DFT results

We ran rev-vdW-DF2//r2SCAN+rVV10 on the reaction SiH3* + H* → SiH2* + H2(g) (elimination from an adsorbed fragment; the group's H leaves with the other site's H) at two bonded surface atoms (Ge-SiH3 and Ge-H) on otherwise H-terminated Si(110) (1.25 nm² supercell) (remark: not checked against measurements) and found that its reaction energy to the separated products at the best site found is 1.44 eV.

When the gas-phase reaction MgCl(NHMe) → MgCl + NHMe is calculated with CCSD(T)//PBE0-D3(BJ) (remark: not checked against measurements), the bond strength as the dissociation enthalpy at T = 298 K is 309.4 kJ/mol.

We ran transition-state theory on ωB97M-V//PBE0-D3(BJ) on the gas-phase reaction HfCp(NMe2)3 + HF → HfCpF(NMe2)2 + HNMe2 (remark: not checked against measurements; the reactants first form a complex; the barrier from the reactants' complex may be much higher) and found that its common logarithm of the pseudo-unimolecular rate constant in s⁻¹ at 300 °C with the co-reactant at 100 Pa is 6.2 and its common logarithm of the pseudo-unimolecular rate constant in s⁻¹ at 400 °C with the co-reactant at 100 Pa is 5.5.

When the reaction N-H* + WCl5 → N-WCl4* + HCl at a full inhibitor layer of acetylacetone (enol) (bound by Hacac + NH2* → C5H7O2* + NH3; 3.4 per nm²), less one molecule per cell, on amorphous Si3N4, surface groups: 4.3 NH2/nm² + 4.3 NH/nm² (10 Pa gas pressure, 1.16 nm² cell) is calculated with transition-state theory on optB88-vdW//r2SCAN+rVV10 (remark: not checked against measurements; from a constrained structure, not a true saddle; its edge-sharing tetrahedra may be unusually reactive; one patch of a glass that a learned potential made; the slab has a lower form; the true top may be higher; with estimated vibrations), the log10(r_net / s⁻¹) per site at 250 °C, competing reactions neglected is -6.8, the log10(r_net / s⁻¹) per site at 400 °C, competing reactions neglected is -3.2 and the log10(r_net / s⁻¹) per site at 550 °C, competing reactions neglected is -2.9.